DFT results

transition-state theory on optB88-vdW//r2SCAN+rVV10 run on bare Ru(0001) surface, tetrakis(dimethylamido)hafnium adsorbed on a full inhibitor layer of butanal (bound by butanal → C4H7O* + ½ H2; 3.8 per nm²), less one molecule per cell,, slab cell with a surface area of 1.57 nm² (remark: not checked against measurements; with estimated vibrations) finished: log10(k_des/s⁻¹) for molecular desorption at 150 °C = 12.0
transition-state theory on r2SCAN+rVV10 run on amorphous SiO2 with 4.1 OH/nm², (cyclopentadienyl)tris(dimethylamido)hafnium adsorbed on a full inhibitor layer of butylphosphonic acid (bound by BuPO3H2 + OH* → PC4H10O3* + H2O; 3.4 per nm²), slab cell with a surface area of 1.45 nm² (remark: not checked against measurements; one patch of a glass that a learned potential made; the slab has a lower form; with estimated vibrations) finished: log10(k_des/s⁻¹) for molecular desorption at 150 °C = 12.1
transition-state theory on rev-vdW-DF2//r2SCAN+rVV10 run on amorphous HfO2 bearing 6.7 fluorine atoms per square nanometer, full inhibitor layer of aniline (bound by aniline → aniline*), inhibitor coverage 3.3 nm⁻² (molecules), 1.19 nm² cell (remark: r2SCAN+rVV10 missed its lab check on layers' densities and losses; one patch of a glass that a learned potential made; the slab has a lower form) finished: log10(k_des/s⁻¹) for molecular desorption at 150 °C = 8.5, log10(k_des/s⁻¹) for molecular desorption at 250 °C = 10.3, log10(k_des/s⁻¹) for molecular desorption at 350 °C = 11.4, log10(k_des/s⁻¹) for molecular desorption at 450 °C = 12.2
transition-state theory on r2SCAN+rVV10 run on β-Si3N4(0001) with 6.0 Cl and 6.0 NH per nm², aniline adsorbed, 1.50 nm² cell (remark: not checked against measurements) finished: log10(k_des/s⁻¹) for molecular desorption at 150 °C = 12.8
transition-state theory on rev-vdW-DF2//r2SCAN+rVV10 run on bare W(110) surface, tetrakis(dimethylamido)hafnium adsorbed on a full inhibitor layer of bis(dimethylamino)dimethylsilane (bound by SiMe2(NMe2)2 → SiC4H12N* + C2H6N*; 1.3 per nm²), slab cell with a surface area of 1.48 nm² (remark: not checked against measurements; with estimated vibrations) finished: log10(k_des/s⁻¹) for molecular desorption at 150 °C = 12.8
transition-state theory on rev-vdW-DF2//r2SCAN+rVV10 run on amorphous Al2O3 with 7.2 OH per nm², full inhibitor layer of pyridine (bound by pyridine → pyridine*), 1.11 nm² cell, 0.9 molecules per nm² (remark: r2SCAN+rVV10 missed its lab check on layers' densities and losses; one more molecule would fit; one patch of a glass that a learned potential made; the slab has a lower form) finished: log10(k_des/s⁻¹) for molecular desorption at 150 °C = 2.7, log10(k_des/s⁻¹) for molecular desorption at 250 °C = 5.4, log10(k_des/s⁻¹) for molecular desorption at 350 °C = 7.3, log10(k_des/s⁻¹) for molecular desorption at 450 °C = 8.6